Simulation summary

| formula | system | functional | remark | change in the ideal tensile strength from the perfect crystal's (that being pulled the same way in its smallest cell) [%] |
|---|---|---|---|---|
| hcp Ru symmetric tilt grain boundary with boundary plane (11-21) and tilt axis [1-100] | uniaxial tension normal to the boundary at 0 K, in-plane lattice fixed, 40-site bicrystal, narrowest width 4.7 Å, boundary spacing 13 Å | r2SCAN meta-GGA | not checked against measurements | -26.0 |